DFT results

La6SbTe3S2 (010) in C2/m, #12, film thickness 6.5 Å | r2SCAN+SOC | average DOS within approximately ±0.2 eV of the Fermi level: 0.529 states/eV per atom
Ga-III (101) in I4/mmm, #139, film thickness 9.5 Å | DFT-PBEsol | electron work function: 3.98 eV [expt.: Ga (phase not stated): work function 4.2 eV (polycrystal or average over low-index faces)]
SrRu2O6 (10-11) in P-31m, #162, film thickness 6.8 Å | HSEsol | valence band maximum below the vacuum level: 5.28 eV
CeScSi (001) in I4/mmm, #139, film thickness 7.8 Å | DFT-r2SCAN (remark: doubtful) | electron work function: 2.35 eV
RbKAu2S2 in Amm2, P substituting for S (6-fold site), 1 in 8 | HISS | calculated electronic gap between occupied and empty levels: 1.664 eV | net spin magnetic moment per cell: 1 μ_B | maximum atom-resolved spin moment: 0.391 μ_B
Cd7ZnSe5Te3 in P3m1, Br substituting for Se (site 3 of 5), 1 in 15 | DFT-PBEsol | calculated electronic gap between occupied and empty levels: 0.000 eV
Ba2In2O5 in C2/c, #15, Pb substitutional on In (Pb_In), site fraction 1/8 | SG4 | calculated electronic gap between occupied and empty levels: 0.000 eV
In2Al3As4Sb in I-4m2, #119, Te substitutional on As (Te_As) (site 2 of 2), site fraction 1/12 | DFT-r2SCAN | unit-cell parameter a: 4.233 Å | lattice constant c: 29.98 Å | average distance from the impurity site to the 4 nearest atoms: 2.821 Å | change in average atomic volume: 2.273 %